Relaxed structures from a DFT study of these cases:
- an O vacancy with 2 N in place of 2 O beside it near the interface of Al2O3 on cation-terminated In0.5Ga0.5As(001)
- an O vacancy near the interface of Al2O3 on cation-terminated In0.5Ga0.5As(001)

They can include metastable forms and reference structures, such as a clean host or a free molecule. Learned potentials proposed many of the starting structures, and made any amorphous part.

A periodic cell (Al58As48Ga28H2In28N2O95, charge -1, net moment 1 μB), relaxed in HSE06:
261
Lattice="11.849 0 0 0 11.7451 0 0.4268 0.5867 31.418" pbc="T T T"
In 6.523 5.584 0.039
In 0.474 0.076 0.08
Ga 9.088 3.087 0.074
O 7.877 10.573 0.088
Ga 2.663 3.259 0.218
In 11.43 6.584 0.293
In 6.153 0.039 0.425
Ga 8.968 9.252 0.815
Ga 2.929 9.163 0.863
As 4.398 4.69 1.519
As 10.27 4.669 1.648
As 7.656 1.779 1.659
As 7.547 7.438 1.743
As 1.693 1.643 1.826
As 1.56 7.457 1.832
As 10.552 10.74 1.88
As 4.465 10.613 2.006
In 0.072 3.202 3.124
In 5.951 3.244 3.093
Ga 9.043 0.343 3.23
Ga 3.131 6.062 3.185
Ga 8.913 6.053 3.241
In 6.033 8.944 3.291
In 0.099 9.098 3.329
Ga 3.04 0.33 3.393
As 1.714 4.618 4.632
As 7.663 10.52 4.633
As 4.492 1.778 4.725
As 10.347 1.818 4.712
As 7.55 4.615 4.694
As 10.328 7.547 4.681
As 4.37 7.571 4.728
As 1.712 10.534 4.79
In 6.07 0.23 6.146
In 0.132 6.109 6.128
Ga 8.994 9.057 6.147
In 11.929 0.302 6.176
Ga 3.073 3.207 6.168
Ga 8.966 3.218 6.187
In 6.016 6.128 6.181
Ga 3.062 9.067 6.23
As 1.705 1.749 7.64
As 7.631 1.721 7.634
As 4.429 4.662 7.644
As 10.371 4.672 7.627
As 1.685 7.586 7.642
As 7.617 7.616 7.631
As 4.462 10.539 7.642
As 10.351 10.535 7.615
Ga 3.082 0.272 9.1
Ga 8.998 0.258 9.103
In 6.053 3.209 9.107
In 11.955 3.207 9.133
Ga 3.073 6.135 9.104
Ga 9.014 6.152 9.095
In 6.031 9.071 9.141
In 11.935 9.068 9.101
As 1.695 10.539 10.54
As 4.47 1.736 10.556
As 10.363 1.715 10.58
As 1.697 4.711 10.575
As 7.648 4.694 10.566
As 4.453 7.559 10.584
As 10.363 7.601 10.588
As 7.631 10.556 10.577
Ga 3.116 3.248 11.983
Ga 9.018 3.227 12.045
Ga 3.044 9.039 11.99
Ga 8.966 9.06 12.046
In 11.946 0.225 12.058
In 6.082 0.314 12.069
In 6.091 6.15 12.107
In 11.98 6.171 12.102
As 1.732 1.781 13.375
As 4.45 10.492 13.379
As 7.666 1.795 13.547
As 4.488 4.646 13.523
As 10.382 4.681 13.531
As 10.334 10.489 13.509
As 7.647 7.647 13.595
As 1.702 7.67 13.576
Ga 3.064 11.978 14.73
In 12.038 3.199 14.933
Ga 9.051 0.286 14.977
Ga 3.176 6.199 14.955
In 5.995 9.165 15.021
In 6.063 3.215 15.098
Ga 9.022 6.123 15.062
In 11.814 9.015 15.101
As 1.605 10.72 16.25
As 4.471 1.467 16.297
As 1.849 4.665 16.342
As 10.539 1.656 16.376
As 7.615 4.744 16.541
As 4.504 7.614 16.537
As 7.534 10.758 16.458
As 10.344 7.509 16.686
Ga 2.761 9.021 17.547
Ga 3.062 2.915 17.609
Ga 9.283 3.289 17.71
Ga 8.477 8.903 17.832
In 6.746 6.91 17.903
In 0.39 6.04 17.997
In 0.461 0.546 18.057
O 1.448 7.847 18.225
In 5.651 11.755 18.181
H 10.329 4.348 18.299
O 1.562 2.276 18.588
O 8.505 2.062 18.766
O 4.335 3.369 18.872
O 2.459 10.013 19.158
N 8.553 10.146 19.287
O 3.891 0.805 19.586
O 3.493 5.972 19.582
Al 4.795 4.867 19.683
O 6.178 6.018 19.748
Al 1.15 8.72 19.722
N 5.434 10.303 19.655
O 0.742 4.815 19.758
O 11.382 9.438 19.898
O 11.563 11.908 19.957
Al 1.174 3.136 20.063
Al 3.727 10.849 20.133
Al 10.155 10.76 20.122
Al 8.409 1.84 20.439
Al 4.305 2.296 20.497
Al 7.006 10.046 20.522
O 11.911 7.236 20.587
O 6.693 1.848 20.848
O 11.514 2.641 20.839
Al 3.206 6.841 20.995
O 2.354 8.337 21.019
O 2.659 3.118 21.114
O 5.191 3.861 21.104
O 9.502 0.599 21.173
Al 0.513 5.724 21.227
O 7.165 8.357 21.314
O 8.726 3.346 21.422
Al 6.265 6.79 21.36
Al 10.956 8.506 21.43
O 9.547 9.743 21.55
Al 11.422 0.953 21.651
Al 6.855 3.637 21.81
O 3.078 10.712 21.86
O 7.229 11.211 21.911
Al 10.406 3.452 21.978
O 2.149 5.755 22.04
O 4.621 6.948 22.03
O 4.445 1.245 22.072
O 11.061 5.069 22.248
O 1.28 1.051 22.345
O 7.002 5.45 22.302
Al 6.173 0.911 22.365
Al 2.887 4.155 22.544
O 9.87 7.473 22.48
Al 2.161 9.291 22.522
Al 8.448 8.579 22.594
O 0.344 9.121 22.574
Al 2.949 0.536 22.71
Al 9.022 11.322 22.751
O 10.92 11.487 23.04
O 11.001 2.355 23.24
O 6.647 2.598 23.206
Al 10.31 6.13 23.518
O 4.17 4.747 23.584
O 1.51 3.788 23.654
Al 3.813 6.578 23.74
O 2.901 8.122 23.68
Al 1.034 2.069 23.804
O 8.645 9.892 23.82
O 8.83 1.043 23.861
O 7.593 7.631 23.905
Al 11.835 10.27 23.888
Al 7.376 5.907 23.973
O 9.031 5.146 24.216
O 1.773 10.314 24.188
O 2.822 1.385 24.286
O 6.205 12.136 24.272
Al 7.342 1.708 24.496
O 11.768 6.426 24.487
Al 10.286 1.596 24.841
Al 1.139 5.143 24.787
O 5.207 6.74 24.794
O 12.078 1.387 25.202
Al 5.028 4.754 25.203
O 6.817 4.757 25.18
Al 8.177 8.872 25.179
Al 2.409 8.97 25.153
O 2.654 5.863 25.252
O 11.042 9.547 25.29
O 6.352 9.5 25.424
O 9.494 7.523 25.579
Al 8.546 4.086 25.68
Al 3.714 1.503 25.824
O 10.236 3.291 25.775
Al 11.418 7.787 25.774
Al 6.081 11.211 25.773
O 4.609 3.088 25.915
Al 5.39 8.113 25.916
O 7.842 2.454 25.965
O 9.741 12.195 26.24
O 1 4.298 26.336
O 1.267 8.279 26.277
O 3.737 8.728 26.272
O 4.591 11.835 26.456
Al 10.275 10.477 26.725
Al 0.743 1.016 26.813
O 8.601 9.639 26.756
O 4.534 5.363 26.933
Al 2.627 5.075 27.017
O 2.399 1.475 27.061
Al 11.392 3.617 27.095
O 11.148 6.542 27.086
Al 9.387 6.6 27.074
O 6.568 7.438 27.109
O 12.089 11.16 27.097
O 8.719 4.995 27.229
O 6.948 12.005 27.163
Al 8.454 1.247 27.317
Al 2.614 8.057 27.637
Al 4.857 3.659 27.691
O 11.553 2.02 27.862
O 1.933 6.406 28.006
Al 7.64 8.775 28.076
O 3.104 3.772 28.184
Al 5.592 6.307 28.158
O 10.847 9.396 28.217
Al 5.436 12.108 28.302
O 4.916 2.078 28.406
O 8.715 2.624 28.48
O 6.257 4.592 28.473
Al 12.122 6.149 28.468
O 8.873 7.4 28.495
O 4.168 7.531 28.462
O 6.101 9.663 28.505
Al 12.229 10.366 28.629
Al 3.086 1.925 28.703
Al 7.989 4.183 28.704
O 11.727 4.443 28.693
O 1.976 9.499 28.717
O 9.249 12.01 28.782
O 3.736 11.871 29.081
Al 10.605 1.308 29.222
Al 10.016 8.422 29.466
Al 5.209 8.53 29.466
O 8.476 9.459 29.535
O 11.458 7.134 29.702
Al 8.065 11.119 29.742
O 11.761 11.704 29.747
O 6.19 7.072 29.777
Al 3.057 10.464 29.757
O 6.53 12.028 29.796
O 1.725 2.071 29.878
Al 0.635 3.468 30
O 8.313 4.698 30.426
O 10.879 2.61 30.541
O 4.196 9.37 30.598
H 4.141 3.21 30.665
O 1.489 4.577 31.045
O 10.473 8.769 31.185
O 2.187 10.793 31.245

A periodic cell (Al58As48Ga28H2In28N2O95, charge +2, net moment 2 μB), relaxed in HSE06:
261
Lattice="11.849 0 0 0 11.7451 0 0.4268 0.5867 31.418" pbc="T T T"
In 6.519 5.63 0.045
In 0.504 0.079 0.12
Ga 9.071 3.112 0.075
O 7.898 10.603 0.127
Ga 2.674 3.291 0.236
In 11.424 6.612 0.307
In 6.154 0.052 0.455
Ga 2.941 9.165 0.877
Ga 8.981 9.273 0.852
As 4.403 4.721 1.523
As 7.657 1.803 1.668
As 10.266 4.689 1.651
As 1.709 1.671 1.845
As 1.56 7.471 1.845
As 7.55 7.463 1.761
As 10.568 10.764 1.902
As 4.464 10.626 2.022
In 0.073 3.228 3.123
In 5.953 3.269 3.09
Ga 9.051 0.375 3.234
Ga 3.131 6.082 3.192
Ga 8.916 6.07 3.245
In 6.038 8.967 3.304
In 0.113 9.117 3.34
Ga 3.05 0.352 3.407
As 1.716 4.638 4.642
As 7.673 10.547 4.642
As 4.502 1.806 4.736
As 10.352 1.847 4.721
As 7.55 4.636 4.701
As 4.372 7.593 4.737
As 10.331 7.572 4.688
As 1.719 10.557 4.803
In 6.083 0.26 6.141
In 0.138 6.137 6.12
Ga 9.003 9.085 6.144
In 0.085 0.329 6.167
Ga 3.077 3.231 6.167
Ga 8.966 3.245 6.183
In 6.018 6.15 6.172
Ga 3.07 9.091 6.228
As 7.639 1.749 7.648
As 1.708 1.771 7.646
As 10.372 4.702 7.627
As 1.691 7.611 7.649
As 7.621 7.639 7.632
As 4.466 10.572 7.643
As 10.361 10.566 7.625
As 4.432 4.692 7.653
Ga 3.088 0.298 9.087
Ga 9.014 0.29 9.094
In 6.051 3.235 9.095
In 11.953 3.232 9.108
Ga 3.072 6.16 9.094
Ga 9.018 6.181 9.074
In 6.032 9.098 9.113
In 11.954 9.104 9.09
As 10.384 1.744 10.597
As 4.46 1.77 10.563
As 1.691 4.73 10.574
As 7.656 4.721 10.566
As 4.444 7.603 10.585
As 10.376 7.631 10.58
As 1.71 10.571 10.561
As 7.634 10.58 10.564
In 6.085 0.339 12.024
Ga 3.084 3.26 11.971
Ga 9.026 3.259 12.019
Ga 3.06 9.08 11.996
Ga 8.992 9.104 11.994
In 11.986 0.276 12.063
In 6.079 6.179 12.056
In 11.98 6.195 12.07
As 4.472 10.539 13.409
As 1.754 1.811 13.457
As 7.674 1.816 13.522
As 4.467 4.687 13.488
As 10.4 4.704 13.54
As 7.654 7.683 13.549
As 10.335 10.531 13.496
As 1.688 7.698 13.589
Ga 3.123 12.016 14.795
Ga 9.063 0.325 14.938
Ga 3.119 6.175 14.907
In 5.97 3.165 14.989
In 12.02 3.229 14.979
Ga 9.006 6.174 14.96
In 6.109 9.252 14.968
In 11.799 9.059 15.066
As 1.566 10.775 16.249
As 4.56 1.468 16.405
As 10.499 1.677 16.432
As 7.661 4.645 16.396
As 1.872 4.669 16.393
As 4.472 7.756 16.42
As 7.519 10.888 16.504
As 10.334 7.457 16.704
Ga 2.728 9.104 17.515
Ga 8.943 9.274 17.601
Ga 3.12 2.916 17.667
In 6.229 6.354 17.662
Ga 9.092 3.121 17.791
In 0.462 0.603 18.081
In 0.507 6.066 18.091
O 1.468 7.9 18.221
In 6.019 0.574 18.525
O 1.615 2.283 18.64
O 8.066 1.867 18.698
H 9.921 4.068 18.728
O 4.41 3.35 18.932
O 2.534 10.021 19.158
N 8.625 10.131 19.236
O 3.958 0.819 19.623
O 3.492 5.917 19.616
O 6.162 6.008 19.733
Al 1.168 8.744 19.732
O 0.731 4.804 19.797
Al 4.783 4.809 19.82
N 5.572 10.478 19.761
O 11.407 9.464 19.907
O 11.586 11.94 19.984
Al 1.219 3.138 20.116
Al 3.718 10.898 20.138
Al 10.199 10.799 20.164
Al 8.231 1.741 20.431
O 11.894 7.22 20.54
O 6.469 1.438 20.63
Al 4.399 2.25 20.614
Al 7.203 10.004 20.581
O 11.522 2.654 20.839
Al 3.159 6.805 21.02
O 2.357 8.326 21.003
O 9.439 0.595 21.114
O 2.736 3.159 21.145
O 5.368 3.784 21.134
O 8.622 3.286 21.333
Al 0.437 5.714 21.264
O 7.193 8.333 21.297
Al 6.25 6.816 21.354
Al 10.952 8.486 21.419
O 9.498 9.713 21.491
Al 11.448 0.986 21.678
O 3.071 10.708 21.837
Al 10.351 3.423 21.945
Al 6.936 3.809 21.966
O 4.605 6.918 22.006
O 7.264 11.144 21.965
O 2.085 5.752 22.056
O 4.414 1.195 22.163
O 10.954 5.056 22.243
Al 6.129 0.788 22.4
O 1.292 1.086 22.359
O 7.001 5.547 22.364
O 9.876 7.468 22.476
Al 2.164 9.278 22.513
Al 2.819 4.166 22.608
Al 8.468 8.558 22.63
O 0.347 9.086 22.562
Al 2.911 0.483 22.797
Al 9.055 11.313 22.771
O 10.942 11.435 22.92
O 6.745 2.46 23.047
O 10.955 2.331 23.213
O 4.17 4.733 23.567
Al 10.245 6.133 23.566
O 1.451 3.797 23.681
O 2.927 8.131 23.663
Al 1.024 2.071 23.843
Al 3.817 6.577 23.779
O 8.722 9.884 23.818
O 8.874 0.998 23.867
O 7.593 7.689 23.93
Al 11.835 10.259 23.864
Al 7.226 6.005 24.098
O 1.792 10.332 24.134
O 8.932 5.188 24.243
O 2.777 1.383 24.337
O 6.209 12.116 24.272
Al 7.376 1.663 24.46
O 11.742 6.426 24.48
O 5.291 6.744 24.742
Al 1.118 5.17 24.816
Al 10.252 1.646 24.912
Al 2.424 8.986 25.138
O 12.04 1.385 25.21
Al 4.976 4.685 25.224
O 6.75 4.68 25.153
O 2.666 5.878 25.209
Al 8.2 8.914 25.202
O 11.058 9.575 25.282
O 6.372 9.524 25.417
O 9.506 7.545 25.573
Al 8.523 4.103 25.696
O 10.249 3.351 25.781
Al 11.418 7.806 25.78
Al 6.071 11.219 25.808
Al 3.683 1.487 25.878
O 7.885 2.443 25.892
O 4.572 3.064 25.934
Al 5.418 8.134 25.913
O 1.276 8.295 26.248
O 3.754 8.713 26.239
O 9.733 12.22 26.274
O 1.017 4.318 26.354
O 4.566 11.815 26.454
Al 10.291 10.502 26.741
Al 0.723 1.032 26.833
O 8.614 9.673 26.764
O 4.512 5.368 26.908
O 2.374 1.483 27.1
Al 11.398 3.651 27.126
Al 2.623 5.079 27.053
Al 9.384 6.628 27.083
O 11.149 6.553 27.087
O 6.582 7.436 27.084
O 12.089 11.17 27.103
O 8.666 5.043 27.22
O 6.934 12.037 27.17
Al 8.44 1.27 27.351
Al 2.625 8.072 27.633
Al 4.842 3.665 27.725
O 11.533 2.041 27.868
O 1.927 6.431 27.993
Al 7.641 8.811 28.09
O 3.1 3.786 28.213
Al 5.586 6.333 28.155
O 10.852 9.412 28.217
Al 5.442 12.107 28.347
O 4.906 2.077 28.411
O 8.595 2.677 28.438
O 4.175 7.543 28.447
O 6.214 4.628 28.486
Al 12.12 6.179 28.485
O 8.874 7.441 28.496
O 6.076 9.677 28.46
Al 0.397 10.365 28.633
Al 3.078 1.928 28.744
Al 7.945 4.235 28.718
O 11.736 4.47 28.712
O 1.995 9.506 28.703
O 9.263 12.079 28.826
O 3.735 11.88 29.104
Al 10.674 1.291 29.267
Al 10.013 8.454 29.481
Al 5.21 8.552 29.459
O 8.474 9.505 29.534
O 11.46 7.172 29.709
O 6.209 7.11 29.759
Al 3.058 10.468 29.772
Al 8.101 11.165 29.791
O 11.803 11.696 29.76
O 6.539 12.024 29.822
O 1.706 2.085 29.898
Al 0.633 3.496 30.036
O 8.3 4.737 30.43
O 10.872 2.631 30.541
O 4.202 9.376 30.602
H 4.132 3.219 30.672
O 1.497 4.605 31.064
O 10.467 8.798 31.196
O 2.189 10.785 31.258

A periodic cell (Al58As48Ga28H2In28N2O95, charge +1, net moment 1 μB), relaxed in HSE06:
261
Lattice="11.849 0 0 0 11.7451 0 0.4268 0.5867 31.418" pbc="T T T"
In 6.497 5.64 0.027
In 0.495 0.087 0.107
Ga 9.056 3.114 0.053
O 7.895 10.616 0.106
Ga 2.659 3.289 0.224
In 11.406 6.631 0.284
In 6.151 0.063 0.444
Ga 8.974 9.289 0.836
Ga 2.942 9.172 0.87
As 4.408 4.717 1.533
As 10.276 4.691 1.637
As 7.666 1.802 1.672
As 1.72 1.668 1.846
As 1.566 7.469 1.837
As 7.56 7.466 1.758
As 10.573 10.764 1.903
As 4.479 10.622 2.024
In 0.096 3.242 3.125
In 5.978 3.28 3.103
Ga 9.072 0.381 3.25
Ga 3.15 6.09 3.203
Ga 8.941 6.077 3.245
In 6.066 8.977 3.317
In 0.137 9.123 3.343
Ga 3.074 0.356 3.412
As 4.536 1.804 4.746
As 10.392 1.85 4.733
As 1.749 4.637 4.66
As 7.593 4.637 4.714
As 10.37 7.568 4.696
As 7.709 10.547 4.668
As 4.409 7.593 4.754
As 1.755 10.553 4.813
In 0.135 0.335 6.194
In 6.122 0.271 6.176
Ga 3.124 3.232 6.199
Ga 9.017 3.251 6.215
In 0.182 6.145 6.154
In 6.07 6.158 6.202
Ga 9.059 9.082 6.176
Ga 3.117 9.097 6.26
As 7.7 1.747 7.674
As 1.774 1.757 7.678
As 4.501 4.683 7.678
As 10.433 4.701 7.664
As 1.754 7.608 7.682
As 7.689 7.631 7.661
As 4.525 10.566 7.678
As 10.438 10.551 7.652
Ga 9.078 0.273 9.131
Ga 3.158 6.165 9.143
Ga 9.09 6.184 9.147
Ga 3.159 0.296 9.162
In 0.177 3.23 9.158
In 6.132 3.246 9.156
In 0.192 9.111 9.165
In 6.115 9.104 9.166
As 4.573 1.748 10.611
As 10.459 1.71 10.61
As 1.791 4.718 10.596
As 7.734 4.722 10.631
As 4.56 7.588 10.624
As 10.447 7.65 10.64
As 1.824 10.546 10.645
As 7.72 10.575 10.613
Ga 3.211 3.273 12.025
In 0.183 0.244 12.135
In 6.178 0.316 12.137
Ga 9.105 3.208 12.076
In 0.241 6.204 12.11
Ga 3.232 9.068 12.113
Ga 9.054 9.108 12.119
In 6.201 6.217 12.183
As 1.879 1.764 13.421
As 4.6 4.675 13.549
As 10.503 4.664 13.495
As 7.76 1.792 13.624
As 1.84 7.664 13.605
As 4.703 10.457 13.571
As 10.387 10.548 13.614
As 7.747 7.723 13.702
Ga 3.24 11.981 14.802
In 0.326 3.236 14.926
Ga 9.118 6.069 14.998
Ga 3.333 6.234 15.013
In 6.104 3.201 15.145
In 11.943 9.03 15.078
Ga 9.159 0.382 15.151
In 6.343 9.31 15.409
As 1.703 10.727 16.241
As 2.02 4.635 16.34
As 4.63 1.42 16.416
As 10.672 1.787 16.432
As 7.699 4.755 16.506
As 10.583 7.326 16.555
As 4.626 7.682 16.621
As 7.84 11.106 17.11
Ga 3.111 2.843 17.631
Ga 2.806 9.036 17.594
Ga 9.313 3.344 17.773
In 6.82 6.852 17.942
Ga 8.902 8.523 17.896
In 0.513 0.512 18.045
In 0.577 5.962 17.997
O 1.511 7.817 18.227
N 8.983 10.332 18.367
H 10.252 4.374 18.519
O 1.585 2.259 18.61
O 8.387 2.101 18.69
In 5.758 12.058 18.664
O 4.342 3.318 18.921
O 2.321 10.05 19.159
O 3.801 0.804 19.636
O 3.476 5.893 19.612
Al 4.808 4.823 19.694
Al 1.085 8.693 19.692
N 5.276 10.247 19.717
O 0.708 4.782 19.775
O 6.172 5.997 19.777
O 11.298 9.385 19.789
Al 10.069 10.732 19.885
O 11.513 11.865 19.896
Al 1.156 3.109 20.078
Al 3.581 10.841 20.138
Al 8.247 1.783 20.346
O 6.5 1.418 20.546
O 11.848 7.215 20.537
Al 4.266 2.293 20.552
O 11.456 2.603 20.812
Al 6.521 9.929 20.898
O 9.342 0.53 21.026
Al 3.109 6.796 20.989
O 2.302 8.319 20.983
O 2.65 3.144 21.139
O 5.324 3.788 21.069
Al 0.398 5.707 21.224
O 8.592 3.294 21.345
Al 10.863 8.501 21.34
O 9.365 9.686 21.304
Al 6.151 6.751 21.388
O 7.02 8.312 21.382
Al 11.391 0.886 21.548
Al 10.313 3.403 21.931
Al 6.888 3.804 21.906
O 2.983 10.709 21.862
O 2.033 5.748 22.041
O 4.521 6.915 22.028
O 7.087 11.118 22.031
O 4.353 1.247 22.111
O 10.919 5.043 22.207
Al 6.06 0.858 22.34
O 1.208 1.072 22.312
O 6.945 5.52 22.389
O 9.812 7.463 22.422
O 12.102 9.101 22.5
Al 2.075 9.265 22.493
Al 2.765 4.166 22.584
Al 8.416 8.557 22.56
Al 2.852 0.52 22.739
Al 8.995 11.3 22.655
O 10.868 11.43 22.857
O 6.687 2.478 23.011
O 10.892 2.37 23.241
Al 10.209 6.126 23.506
O 4.111 4.727 23.562
O 1.397 3.792 23.663
O 2.842 8.123 23.656
O 8.705 9.874 23.736
O 8.814 0.969 23.81
Al 0.912 2.071 23.782
Al 3.749 6.576 23.761
Al 11.748 10.256 23.817
O 7.564 7.691 23.917
Al 7.211 6.004 24.096
O 1.685 10.303 24.131
O 8.909 5.201 24.242
O 2.716 1.378 24.297
O 6.116 12.168 24.269
Al 7.333 1.663 24.409
O 11.687 6.429 24.456
O 5.226 6.751 24.73
Al 1.061 5.165 24.79
Al 10.188 1.642 24.873
Al 8.174 8.931 25.15
Al 2.348 8.983 25.124
O 11.981 1.367 25.177
Al 4.938 4.695 25.202
O 6.716 4.699 25.168
O 2.604 5.877 25.204
O 10.997 9.578 25.258
O 6.327 9.544 25.383
O 9.459 7.564 25.574
Al 8.49 4.105 25.684
Al 3.636 1.488 25.828
O 7.86 2.437 25.841
O 10.203 3.349 25.791
Al 11.361 7.805 25.759
Al 6.021 11.243 25.781
O 4.525 3.069 25.918
Al 5.369 8.15 25.877
O 3.696 8.717 26.219
O 9.684 12.222 26.249
O 0.966 4.321 26.338
O 1.215 8.294 26.255
O 4.52 11.829 26.453
O 8.565 9.691 26.728
Al 10.248 10.507 26.71
Al 0.681 1.03 26.789
O 4.464 5.371 26.894
Al 2.574 5.08 27.022
O 2.332 1.481 27.066
Al 11.36 3.648 27.114
O 11.098 6.545 27.071
Al 9.335 6.632 27.067
O 6.523 7.457 27.07
O 12.042 11.174 27.088
O 8.617 5.049 27.213
O 6.892 12.043 27.159
Al 8.397 1.28 27.319
Al 2.58 8.072 27.615
Al 4.792 3.67 27.705
O 11.511 2.036 27.855
O 1.888 6.428 27.983
Al 5.534 6.342 28.133
Al 7.599 8.829 28.054
O 3.046 3.783 28.191
O 10.809 9.415 28.196
Al 5.402 12.114 28.326
O 4.865 2.086 28.409
O 8.51 2.679 28.411
O 4.129 7.552 28.441
O 6.037 9.692 28.447
O 6.159 4.64 28.481
Al 12.077 6.179 28.461
O 8.826 7.451 28.478
Al 12.208 10.361 28.609
Al 3.037 1.922 28.707
Al 7.889 4.242 28.701
O 11.704 4.469 28.704
O 1.954 9.506 28.7
O 9.238 12.095 28.81
O 3.694 11.881 29.089
Al 10.665 1.276 29.25
Al 5.176 8.559 29.439
Al 9.97 8.461 29.457
O 8.435 9.517 29.508
O 11.418 7.169 29.692
O 6.166 7.115 29.751
Al 3.023 10.469 29.762
Al 8.074 11.179 29.766
O 11.784 11.684 29.756
O 6.508 12.032 29.814
O 1.685 2.082 29.892
Al 0.614 3.497 30.017
O 8.271 4.737 30.418
O 10.851 2.627 30.524
O 4.178 9.384 30.59
H 4.13 3.255 30.658
O 1.476 4.593 31.064
O 10.446 8.813 31.17
O 2.181 10.793 31.266
